* amorphous In-Ga-Zn oxide (In:Ga:Zn = 3:2:1), O atom (bonded to 3 In at 2.05 to 2.11 Å), defect-free, quenched sample 4: r2SCAN with semicore states (remark: such values missed their lab check; a learned potential made the glass) quadrupole coupling C_Q of ¹⁷O 2.15 MHz
* zirconium silicate (space group I4₁/amd), Cr_Si: r2SCAN with HSE06 band edges (remark: less sure for a partly filled d or f shell; the host's gap may be too narrow; this method missed its lab check) transition level above valence band (+2/+1) 1.71 eV, transition level below conduction band (+2/+1) 4.74 eV, transition level above valence band (+1/0) 2.39 eV, transition level below conduction band (+1/0) 4.06 eV, transition level above valence band (0/-1) 4.21 eV, transition level below conduction band (0/-1) 2.24 eV
* amorphous 4:1:1 indium-gallium-zinc oxide, O atom (bonded to 2 In and 1 Ga at 1.84 to 2.17 Å) (the higher in coupling of 2 such), defect-free, quenched sample 6: LAK on r2SCAN geometries (remark: such values missed their lab check; a learned potential made the glass) quadrupole coupling C_Q of ¹⁷O 5.48 MHz
* a free-standing (001) film of 10 cation layers cut from rutile (P42/mnm) TiO2, 2×2 cell, with 4 × (O replaced by 2 F) on each face per 84 Å² cell: one-shot HSE06 on r2SCAN+rVV10 orbitals and geometries (remark: not checked against measurements; the k-mesh can miss a band edge) ionisation energy (mean of both faces) 9.44 eV
* indium gallium oxide (amorphous, 1 In per 2 Ga), O atom (bonded to 2 In and 2 Ga; 3.88 Å from the defect) at an O vacancy holding one H (charge +1; as H on metal; the missing O was bonded to 3 In and 1 Ga; nearest metals Ga at 1.9 Å, In at 2.1 Å, In at 2.3 Å, In at 2.7 Å and In at 3.6 Å): LAK on r2SCAN geometries (remark: such values missed their lab check; a learned potential made the glass; the sign means little, as η is near 1) quadrupole coupling C_Q of ¹⁷O 2.84 MHz
* reaction MoO2(acac)2* + O* → MoO2(CH3C(O)CC(CH3)O)(acac)* + OH* on Mo(110) precovered with 9.1 O per nm², 1.75 nm² cell, acac: acetylacetonate: rev-vdW-DF2 C-H distance in the transition state (breaking bond) 1.59 Å, H-O distance in the transition state (forming bond) 1.19 Å, magnitude of the transition state's imaginary frequency (rigid slab) 1357 cm-1, net Bader charge on the adsorbate in the transition state -2.99 e, zero-point correction to the forward barrier -0.16 eV
* A-type lanthanum oxide, Sc_La, charge -1, spin 1/2, about Cs symmetry, nucleus: Sc with 4 O at 2.00 to 2.02 Å, part of the defect, 3.52 Å from the atom with the most spin: DD-PBE0 on HSE06 geometries (remark: not checked against measurements; the cell is far too small for this state) quadrupole coupling eQVzz/h of ⁴⁵Sc -32.7 MHz
* MoO(OH)Br2 adsorbed on Si-terminated Mo5Si3(110): r2SCAN+rVV10//rev-vdW-DF2 (remark: the same calculation in rev-vdW-DF2 missed its lab check; some starts fell apart, so it may be short-lived) formation energy (against Mo(s), HBr(g), H2O(g) and H2(g)) -4.51 eV
* molybdenum mononitride (space group Pnma), Cl at a vacancy trap on the N sublattice, Cl next to 6 Mo and 7 N: PBEsol on rescaled r2SCAN geometries (remark: not checked against measurements; the small cell strains the interstitial, raising its energy) binding energy of interstitial Cl to the vacancy (positive if they attract, without zero-point energy) 4.03 eV, binding energy of interstitial Cl to the vacancy (positive if they attract, with zero-point energy from r2SCAN) 4.02 eV
* clean InP(111)A-2×2, reaction PH2C(CH3)3(g) → PHC(CH3)3* + H* (dissociative adsorption; PHC(CH3)3 goes to the In atom and H to the P atom) at two bonded surface atoms (bare In and bare P), 1.80 nm² cell: transition-state theory on HSE06-D3(BJ)//r2SCAN+rVV10 (remark: r2SCAN+rVV10 missed its lab check on barriers) log10 of the rate constant of crossing the barrier in s⁻¹ (from the adsorbed state, 400 °C) 4.8, log10 of the rate constant of crossing the barrier in s⁻¹ (from the adsorbed state, 550 °C) 6.3, log10 of the rate constant of crossing the barrier in s⁻¹ (from the adsorbed state, 700 °C) 7.3
* amorphous InGaZnO₄ surface with 6.9 OH groups per nm², band of the umbrella of CH3 bonded to C (one mode per cell) at the reacting site after the step O-H* + ZnEt2 → O-ZnEt* + C2H6, 1.2 nm² cell: rev-vdW-DF2 (remark: such values missed their lab check in r2SCAN+rVV10; one small patch, and a learned potential made the glass; the product may have lower forms) harmonic wavenumber 1356 cm-1
* m-zirconia, (N_O–Ti_Zr) defect complex, charge 0, spin 1/2, on the O site with 3 Zr at a mean 2.09 Å, about C1 symmetry, nucleus: Zr with 6 O at 2.05 to 2.25 Å and 1 N at 2.18 Å, 2.18 Å from the atom with the most spin: HSE06 (remark: hardly checked against measurements for such a metal; this charge is never the stable one; the isotropic part is numerically unsure by about 3 MHz; the isotropic part lacks core polarization) principal ⁹¹Zr hyperfine value (smallest in size) 8.52 MHz, principal ⁹¹Zr hyperfine value (middle in size) 12.3 MHz, principal ⁹¹Zr hyperfine value (largest in size) 12.9 MHz